DFT results

| Compound | Space group | Case | Functional | Density of electronic states g(E) within roughly 0.2 eV on either side of the Fermi level [states/eV per atom] |
|---|---|---|---|---|
| HfZr3 | P6_3/mmc, #194 | (0001) facet, 5.1 Å thick layer | PBEsol | 1.630 |
| Ge3Si2C | Cm, #8 | - | PBEsol | 0.092 |